Calculated properties

DFT (r2SCAN) run on La2PtGa5 in Cmcm finished: mean interband ε2 from 800 to 2500 nm = 35